- Cs₅RbCl₆ (P3̄m1), V(Cs)⁰ defect (site 1 of 3), periodic cell with 36 atoms: DFT (PBEsol) average outward breathing displacement of the defect's nearest neighbours 0.196 Å, largest displacement magnitude among host-lattice atoms 0.196 Å
- TaMoN₂(101̄0) (P3̄m1), thickness t = 4.9 Å: DFT-LDA mean nearest-neighbor separation 2.093 Å, distance between the top and bottom atomic planes of the slab 3.720 Å, shortest interatomic distance 2.080 Å